First-principles data

Within HSE06, Mg₆Ga₃Si₂Ge (space group C2) is found to have a ΔE_f of -0.13 eV/atom.
Within PBEsol, Ba₂CN₂O (space group R-3m) is found to have a ΔE_f of -1.40 eV/atom.
Ca₂LaTaO₆ (space group C2/m) was studied in PBEsol, where its ΔE_f equals -3.14 eV/atom.
Within OFR2, Pb₃Mg₂S₃Se₂ (space group R3m) is found to have a ΔE_f of -0.92 eV/atom.
Within r²SCAN+rVV10, Ni6InSn5 (space group R32) is found to have a ΔE_f of -0.21 eV/atom.
Within PET-OMAD-S (machine-learned potential), HfCuZn (space group Immm) is found to have a ΔE_f of -0.20 eV/atom.
Within LAK, AuInS₂ (space group R-3m) (remark: doubtful: it includes the strain energy of another functional's geometry) is found to have a ΔE_f of -0.69 eV/atom.
Within PBEsol+D3, ordered CdSe₀.₂₅Te₀.₇₅ (space group Pm) is found to have a ΔE_f of -0.32 eV/atom.
Within RPA@r²SCAN, Ti₂Ni₅Pd (space group C222) is found to have a ΔE_f of -0.39 eV/atom.
Within HSE06, LiRhS₂ (space group R-3m) is found to have a ΔE_f of -0.97 eV/atom.
Within PBEsol, ordered SnSi₀.₅Ge₀.₅Se₃ (space group R3) is found to have a ΔE_f of -0.23 eV/atom.
Within HSE06, 2H-CuGaO2 (space group P63/mmc) (remark: doubtful: it includes the strain energy of another functional's geometry) is found to have a ΔE_f of -1.43 eV/atom.
K₂GeClBr₃ (space group Immm) was studied in BEEF-vdW, where its ΔE_f equals -1.47 eV/atom.
Within vdW-DF3-opt2, ordered Rb₀.₅K₀.₅CaAs (space group P4mm) (remark: doubtful: it includes the strain energy of another functional's geometry) is found to have a ΔE_f of -0.90 eV/atom.
NaC₂O₂ (space group C2/m) was studied in LDA (remark: doubtful: it relaxed to a cell whose proportions differ from the given one's by over 8%), where its ΔE_f equals -1.10 eV/atom.
Within r2SCAN, In₂GaAl₃P₆ (space group P31m) is found to have a ΔE_f of -0.57 eV/atom.
zinc-blende GaN (space group F-43m) was studied in optB88-vdW (remark: doubtful: it includes the strain energy of another functional's geometry), where its ΔE_f equals -0.55 eV/atom. As measured, GaN (P63mc) has a formation enthalpy of -37.7 kcal/mol (standard heat of formation extracted from N2 equilibrium pressure curve, equilibrium N2 pressure).
Zr₂TiS₃Se₃ (space group R3) was studied in r²SCAN+rVV10, where its ΔE_f equals -1.62 eV/atom.
TiNbNi₈Ga₂ (space group P-1) was studied in r2SCAN, where its ΔE_f equals -0.30 eV/atom.
Within PBEsol, ordered MgSn₀.₅Ge₀.₅N₂ (space group Pmn2₁) (remark: doubtful: two programs disagree under PBEsol) is found to have a ΔE_f of -0.54 eV/atom.
Within SevenNet-l3i5 (machine-learned potential), CsZnGaF6 (space group P312) is found to have a ΔE_f of -2.67 eV/atom.
Within r²SCAN+rVV10, Zr₂N₂O (space group C2/m) is found to have a ΔE_f of -2.37 eV/atom.
ordered Mg₀.₂Hg₀.₄Zn₀.₄Se (space group I-4m2) was studied in LDA, where its ΔE_f equals -0.57 eV/atom.
W₃VGeSi₇ (space group P4mm) was studied in vdW-DF3-opt2, where its ΔE_f equals -0.31 eV/atom.